Crystal, Space group, Case, Functional, Remark, Result
CaNb4O11, "P6322, no. 182", at 300 K, r²SCAN, -, phonon frequency below which 50% of the heat is carried 75 cm^-1; phonon frequency below which 90% of the heat is carried 290 cm^-1
La2Cu2O2TeSe, "P4mm, no. 99", -, r²SCAN, signs depend on the cell's orientation, nonlinear optical coefficient d33 -3.38 pm/V; nonlinear optical coefficient d31 2.87 pm/V
MgPSe2S, "C2/m, no. 12", at 600 K, r2SCAN+rVV10, -, "median heat-carrier speed in the least thermally conductive direction 1.6 km s⁻¹; median phonon lifetime (heat-carrying modes, minimum-κ direction) 21 ps"
MnTaO4, "P-1, no. 2", at 600 K, r2SCAN+U, -, intragrain lattice thermal conductivity along a for a grain size of 100 nm 3.2 W m⁻¹ K⁻¹; b-axis κ_ph within one 100 nm crystallite 4.0 W m⁻¹ K⁻¹; c-axis lattice thermal conductivity of a single 100 nm grain 2.6 W m⁻¹ K⁻¹
GdPd2Si2, "I4/mmm, no. 139", -, GGA-PBEsol, -, resistivity ρ at 300 K 20.0 μΩ-cm
monoclinic Sr2ScSbO6, -, -, r²SCAN, -, thermal expansion contribution to the band gap temperature coefficient at 300 K -0.29 meV/K; zero-point lattice expansion (ZPLE) contribution to the band gap ZPR -70 meV; band gap shift at 300 K due to zero-point and thermal lattice expansion -126 meV
InAlSb2, R3m, electrons, HSE06 + spin-orbit coupling, -, (S²σ/τ)_max at T = 300 K subject to abs(S) ≥ 100 μV/K 9.2 ×10¹⁰ W/(m K² s); (S²σ/τ)_max at T = 600 K subject to abs(S) ≥ 100 μV/K 34 ×10¹⁰ W/(m K² s); (S²σ/τ)_max at T = 900 K subject to abs(S) ≥ 100 μV/K 86 ×10¹⁰ W/(m K² s)
CdI2-type silicon disulfide, "P-3m1, no. 164", -, r2SCAN+rVV10 and r2SCAN, -, effective longitudinal optical phonon frequency 58 meV